compound, system, theory, remark, optical permittivity perpendicular to c, optical permittivity along c
La-substituted wurtzite Zn0.67Mg0.33O (cation-site fraction 4.17%) with compensating cation vacancies (cation-site fraction 2.08%), "zero stress, one Zn29Mg16La2O48 special quasirandom structure (SQS)", r²SCAN+rVV10, this method missed its lab check, 3.67, 3.73
wurtzite GaN with Nd on 33.3% of the cation sites, "stress-free, one quasi-random Ga32Nd16N48 cell", LDA, the same calculation in r2SCAN+rVV10 missed its lab check, 7.20, 7.16
cobalt-doped wurtzite ZnO (25% of cation sites), "zero stress, one Zn36Co12O48 special quasirandom structure (SQS)", HSE, the same calculation in r2SCAN+rVV10 missed its lab check; an electronic state is unsure, 3.81, 3.86
wurtzite GaN with Mg on 12.5% of the cation sites and W on 4.17% of the cation sites, "stress-free, one quasi-random Ga40Mg6W2N48 cell", GGA-PBEsol, the same calculation in r2SCAN+rVV10 missed its lab check, 6.10, 6.44